Computed values

formula; symmetry; method; optical dielectric constant (real part, 633 nm); Im(ε) at 633 nm
LaNi₅Sn₂; Immm; r2SCAN; -4.6; 13
Hf₂Al₃Ge₃; P4̄m2; r2SCAN; 4.5; 26
La₂Au₃Zn₆; P6̄2m; r2SCAN; -12; 19
Hf₃CuZn₁₂; P4/mmm; r2SCAN; -9.5; 21
HfCuAl; P6̄m2; r2SCAN; -1.3; 15
Rh₂PtZn; Cm; r2SCAN; -14; 30
La₇Co₂In₂; Cmmm; r2SCAN; -0.84; 20
Sr₂PdIn₂; C2/m; r2SCAN; -7.8; 14
TaOs3Be8; P3m1; r2SCAN; 4.2; 26
Cr₆RuSi; Pm3̄; r2SCAN; 3.6; 35
MoHS; P21/m; r²SCAN+rVV10; 6.6; 6.6
LaCu2Ga; R-3m; r2SCAN; -7.0; 13
CaMg2Al9; R-3m; r2SCAN; -26; 27
Ti₄RhZn; P4/mmm; r2SCAN; -0.45; 32
MgAg₆Ga; P1̄; r2SCAN; -20; 8.4
MgTiTa; P4/nmm; r2SCAN; -12; 18
FeNi4; I4/m; r2SCAN; -9.5; 25
SrMgSi2; Pnma; r2SCAN; 10; 13
Ti₅In₂C₃; R3̄m; r2SCAN; 5.8; 21
Pd₃InSb₂; Cmcm; r2SCAN; -10; 16
Zr₃Ni₂; Immm; r2SCAN; -4.1; 25
Sr2Ca5Sn3N2; Cmmm; r2SCAN; 11; 13
orthorhombic BaNi₂P₄; -; r2SCAN; 4.3; 13
BaPdPtAl; R3m; r2SCAN; -4.7; 10
Cu₄GaGe; Cmcm; r2SCAN; -17; 16
NaBa3Ru2O9; P63/mmc; r2SCAN; 5.2; 1.1
Zr₃BBi; Cmcm; r2SCAN; 5.7; 19
SrZn₃Al₄; P4/mmm; r2SCAN; 7.1; 28
MgHf; P4/nmm; r2SCAN; -0.88; 30
SrZn₂Bi₂; P3̄m1; r²SCAN+rVV10; 19; 11
PbMn₇O₁₂; Im3̄; r²SCAN+U; 3.6; 3.6
SrCuZn₁₁; C2/m; r2SCAN; -18; 27